Simulation summary

When the dissociation step *CHCHC(CHC)CHC → *CCHCCHC + *C2H2 on the (111) facet of Ni is calculated with r2SCAN+rVV10//rev-vdW-DF2 (remark: the same calculation in rev-vdW-DF2 missed its lab check), the forward barrier E_a,fwd, referenced to the adsorbed reactant is 0.99 eV.

We ran HISS on interstitial oxygen in amorphous InGaZnO4 quenched at 3 K/ps (at a site where it rests at charge 0 as a peroxide ion, with O bonded to Ga at 1.93 Å, Ga at 1.94 Å, and O bonded to In at 2.25 Å, Zn at 2.38 Å, Fermi level at the conduction band minimum, against ½O2) (remark: a learned potential made the glass; not checked against measurements, and a related check on crystals missed; one site in one model) and found that its defect formation energy E^f[X^q] for q = 0 is 1.02 eV and its defect formation energy E^f[X^q] for q = -2 is -1.47 eV.